First-principles data

- CuMoO4-III in P-1, (100) surface, 9.3 Å film: DFT-PBEsol (remark: not the ground state) D(E) averaged from about 0.2 eV below to about 0.2 eV above E$_{F}$ 0.383 states/eV per atom, spin polarization near the Fermi level 43.26 %, maximum local spin moment 0.365 Bohr magnetons
- CoPt$_{2}$Ge$_{4}$ in C2/m: DFT-HSE06 D(E) averaged from about 0.2 eV below to about 0.2 eV above E$_{F}$ 0.239 states/eV per atom
- HfTi$_{2}$Al$_{4}$ in I4/mmm, (101) facet, 8.3 Å film: DFT-HSE06 D(E) averaged from about 0.2 eV below to about 0.2 eV above E$_{F}$ 0.482 states/eV per atom
- Nb4Ru5Ir in P-1, (001) surface, 12.2 Å film: DFT-r2SCAN D(E) averaged from about 0.2 eV below to about 0.2 eV above E$_{F}$ 0.771 states/eV per atom